Crystal; Symmetry; Case; Method; Remark; Result
V2Si; I4/mcm; on the lattice of Mo2Si; HSE06; -; average DOS within approximately ±0.2 eV of the Fermi level 0.613 states/eV per atom
ordered BaCa2PSb0.5As0.5; I4mm; -; PBEsol; -; volume 36.1 Å^3/atom
ordered MgGe0.5Si0.5As2; I-42m; -; r2SCAN; -; heat of formation -0.32 eV/atom
PbMg4SeTe4; I4/mmm; -; PBEsol; without LO-TO splitting; top zone-centre optical mode 216 cm-1
MgYZnGa; F-43m; -; LDA; -; volume 18.7 Å^3/atom
KRbNa2ZrS3Se; Cm; -; r2SCAN; -; m_e* 0.70 m_0
ScZrNi2; Amm2; -; r2SCAN; -; "average DOS within approximately ±0.2 eV of the Fermi level 0.670 states/eV per atom; Fermi velocity averaged over the Fermi surface 3.419 10⁵ m/s; Drude plasma energy ħω_p averaged over directions 3.851 eV; bulk resistivity × MFP, directional mean 13.53 10⁻¹⁶ Ω m²"
CaPbO3; C2/m; -; r2SCAN; without LO-TO splitting; top zone-centre optical mode 628 cm-1